Computed values

[DFT-r2SCAN] cubic yttria in Ia-3, Si-vacancy pair (SiY–VO), -3 charge state, on the yttrium site with 6 oxygen neighbors between 2.25 and 2.33 Å (remark: such values missed their lab check, which had only other elements): initial-state Y 3d core-level binding energy shift relative to the pristine crystal for an atom 4.5 Å from the defect center = -0.94 eV, initial-state Y 3d core-level binding energy shift relative to the pristine crystal for an atom 4.6 Å from the defect center = -1.08 eV